Computed values

PBEsol run on As₂Fe₂O₇ (P2₁/c), at the lattice parameters of Fe₂P₂O₇ finished: density of states within about 0.4 eV of the Fermi level = 0.566 states/eV per atom, spin polarisation near the Fermi level = -97.71 %, largest spin moment on one atom = 3.410 μB
optPBE-vdW run on NbSe₆Te₂Zr₃ (P3m1) finished: density of states within about 0.4 eV of the Fermi level = 0.559 states/eV per atom
MN15-L run on B₂CrV (Cm) finished: density of states within about 0.4 eV of the Fermi level = 0.494 states/eV per atom
rVV10 run on Mo₂Pd₂Se₁₀V (P3̄m1) finished: density of states within about 0.4 eV of the Fermi level = 0.665 states/eV per atom, spin polarisation near the Fermi level = 18.97 %, largest spin moment on one atom = 1.277 μB